Calculated properties

[DFT (PBEsol)] amorphous SiO2 surface model (OH coverage = 4.1 nm⁻²), band of the bend of OH bonded to Si (mixed with the motion of the slab's own bonds; the 3rd highest in wavenumber of 3 such; one mode per cell) at the reacting site before the step O-H* + Hf(NEtMe)4 → O-Hf(NEtMe)3* + HNEtMe, A_cell = 1.5 nm² (remark: not checked against measurements; one small patch, and a learned potential made the glass; less sure, as it couples to atoms that were held): surface-normal component of the infrared intensity per cell = 14 km/mol
[DFT (PBEsol)] amorphous HfO2 surface model (OH coverage = 6.7 nm⁻²), band of the Hf-O stretch of OH bonded to two Hf (one mode per cell) at the reacting site after the step O-H* + HfCl4 → O-HfCl3* + HCl, A_cell = 1.2 nm² (remark: not checked against measurements; one small patch, and a learned potential made the glass; the product may have lower forms; less sure, as it couples to atoms that were held; rough, from few k-points): IR band intensity per simulation cell (sum over both field directions parallel to the surface) = 27 km/mol